## KZrTe2 (R3m), (11-20) surface, 4.1 Å film
optB88-vdW results
remark: doubtful: it includes the strain energy of another functional's geometry
surface energy σ: 0.4 J m-2

## Mg4Rh3Cu (I4/mmm, tetragonal), (100)-oriented surface, slab thickness = 4.4 Å
HSE06 hybrid DFT results
remark: doubtful: it includes the strain energy of another functional's geometry
surface energy σ: 1.4 J m-2

## RbCl2F (Cm, monoclinic), (010)-oriented surface, slab thickness = 11.5 Å
DFT (PBEsol) results
surface energy σ: 0.1 J m-2

## Ti2Mo (I4/mmm, tetragonal), (001)-oriented surface, slab thickness = 18.9 Å
TM results
remark: doubtful: it includes the strain energy of another functional's geometry
surface energy σ: 1.8 J m-2

## Sc3RhGa2 (P4/mmm, tetragonal), (110)-oriented surface, slab thickness = 9.3 Å
DFT (PBEsol) results
surface energy σ: 1.5 J m-2

## CsK2CdF5 (Immm, orthorhombic), (100)-oriented surface, slab thickness = 8.7 Å
PET-MAD-S 1.6 (machine-learned potential) results
surface energy σ: 0.3 J m-2

## Sc6RuGe2 (P-62m), (10-10) surface, 6.2 Å film
HSE06 hybrid DFT results
remark: doubtful: it includes the strain energy of another functional's geometry
surface energy σ: 1.3 J m-2

## Sc5ZrAu4 (P4/mmm), (110) surface, 9.4 Å film
DFT (PBEsol) results
surface energy σ: 1.3 J m-2

## Pt5PdCu6 (P2/m, monoclinic), (001)-oriented surface, slab thickness = 6.5 Å
r2SCAN meta-GGA results
surface energy σ: 1.6 J m-2

## VAu3 (P4/nmm, tetragonal), (100)-oriented surface, slab thickness = 7.8 Å
r2SCAN meta-GGA results
surface energy σ: 1.3 J m-2

## Ga2Al (P4/mmm, tetragonal), (001)-oriented surface, slab thickness = 12.2 Å
HSE06 hybrid DFT results
remark: doubtful: it includes the strain energy of another functional's geometry
surface energy σ: 0.4 J m-2

## TaNb4Mn5 (P4/mmm, tetragonal), (101)-oriented surface, slab thickness = 5.9 Å
DFT (PBEsol) results
surface energy σ: 3.4 J m-2

## Mn2FeB2 (P4/mbm, tetragonal), (101)-oriented surface, slab thickness = 9.0 Å
r2SCAN meta-GGA results
remark: doubtful
surface energy σ: 3.0 J m-2

## Pd2CuAl (I4/mmm, tetragonal), (100)-oriented surface, slab thickness = 10.0 Å
r2SCAN meta-GGA results
surface energy σ: 1.7 J m-2

## Ir3Rh (I4/mmm), (100) surface, 5.7 Å film
HSE06 hybrid DFT results
remark: doubtful: it includes the strain energy of another functional's geometry
surface energy σ: 3.2 J m-2

## AuAl (I4/mcm), (110) surface, 12.3 Å film
HSE03+SOC results
remark: doubtful: it includes the strain energy of another functional's geometry
surface energy σ: 0.8 J m-2

## BeGeN2 (Pna2_1, orthorhombic), (100)-oriented surface, slab thickness = 12.9 Å
r2SCAN+rVV10 results
remark: doubtful: the cell isn't fully relaxed
surface energy σ: 2.4 J m-2

## AgCu2Al (P4mm, tetragonal), (110)-oriented surface, slab thickness = 10.9 Å
HSE06 hybrid DFT results
remark: doubtful: it includes the strain energy of another functional's geometry
surface energy σ: 1.1 J m-2

## LiScPdGe (F-43m, cubic), (110)-oriented surface, slab thickness = 8.8 Å
DFT (PBEsol) results
surface energy σ: 1.3 J m-2

## NiV2Se4 (C2/m, monoclinic), (010)-oriented surface, slab thickness = 8.3 Å
r2SCAN meta-GGA results
surface energy σ: 0.6 J m-2

## Nb5Se4 (I4/m), (110) surface, 13.9 Å film
HSE06 hybrid DFT results
remark: doubtful: it includes the strain energy of another functional's geometry
surface energy σ: 0.6 J m-2

## MgTiAu4 (P4/mmm, tetragonal), (110)-oriented surface, slab thickness = 7.2 Å
r2SCAN meta-GGA results
surface energy σ: 1.1 J m-2

## CaFeO2Cl (C2/m), (100) surface, 14.1 Å film
DFT (PBEsol) results
remark: not the ground state
surface energy σ: 0.5 J m-2

## InB4Sb5 (Imm2, orthorhombic), (100)-oriented surface, slab thickness = 7.5 Å
SevenNet-l3i5 (machine-learned potential) results
surface energy σ: 0.6 J m-2